Simulation summary

At the HSE level, O-site N next to Zr-site Ga in baddeleyite (ZrO2) (charge +1, spin 1/2, on the O site with 3 Zr at a mean 2.09 Å, about C1 symmetry, nucleus: Zr with 7 O at 2.02 to 2.37 Å, 3.29 Å from the atom with the most spin) (remark: this charge is never the stable one; the isotropic part lacks core polarization) shows a ⁹¹Zr anisotropic hyperfine coupling constant b (A∥ = a + 2b) of -2.01 MHz.
According to DD-PBE0 on HSE06 geometries, Pt on Hf's site in HfZrO4 in Pc (polar orthorhombic phase, Hf and Zr in alternate (001) planes, charge -3, spin 1/2, about C1 symmetry, nucleus: Zr with 7 O at 2.02 to 2.33 Å and 1 Pt at 2.77 Å, 2.77 Å from the atom with the most spin) (remark: hardly checked against measurements for such a metal; this charge is never the stable one; the isotropic part lacks core polarization) has a ⁹¹Zr anisotropic hyperfine coupling constant b (A∥ = a + 2b) of -1.05 MHz.